Computed values

[r²SCAN+SOC] tetragonal Al4Mo [I4/m, no. 87], (001) face, 10.5 Å slab: workfunction = 4.47 eV
[vdW-DF-cx] orthorhombic CoHfSi [Pnma, no. 62], aluminum substituting for cobalt (Al_{Co}), substitution level 1/8: density of states within about 0.4 eV of the Fermi energy = 0.634 states/eV per atom
[hybrid DFT (HSE06)] rocksalt zirconium nitride [Fm-3m, no. 225], chromium substituting for zirconium (Cr_{Zr}), 3.7% Cr-doped: density of states within about 0.4 eV of the Fermi energy = 0.261 states/eV per atom, degree of spin polarisation around EF = 0.85 %, cell spin magnetic moment = 2.567 μ_B, maximum local spin moment = 2.613 μ_B
[DFT (r2SCAN)] tetragonal Rh2YCa [P4/mmm, no. 123], neutral missing rhodium atom (v_{Rh}), 32-atom supercell: average outward movement of the atoms coordinating the defect site = 0.007 Å, max. displacement of host atoms = 0.015 Å
[DFT (PBEsol)] Zn2SiO4-V [Imma], B substituting for Si, 1 in 4 (remark: doubtful): cell spin magnetic moment = 0.500 μ_B, maximum local spin moment = 0.068 μ_B
[TM] ScCl [R-3m], sheet, 1 layer: workfunction = 4.39 eV
[hybrid DFT (HSE06)] tetragonal Ga2AgLiS4 [I-4, no. 82], gold substituting for silver (Au_{Ag}), substitution level 1/4 (remark: doubtful: it includes the strain energy of another functional's geometry): substitutional energy = 0.69 eV
[MACE-MPA-0 (machine-learned potential)] orthorhombic CrW2 [Cmcm, no. 63], (001) face, 6.5 Å slab: specific surface energy = 3.01 J/m²